Simulation summary

Formula & Symmetry & Case & Theory & Remark & Highest phonon wavenumber at q = 0 (without LO–TO splitting) [cm-1] & experiment \\
\hline
fluorite-type O$_2$Sn & #225 & - & rigid-ion Morse (force field) & without LO-TO splitting & 660 & O2Sn (rutile, P42/mnm): highest zone-centre phonon 776 cm⁻¹ (B2g Raman) \\
ordered In$_{0.5}$Ga$_{0.5}$N & #156 & ε$_{biax}$ = -1.5% in the (0001) plane & LDA & without LO-TO splitting & 683 & - \\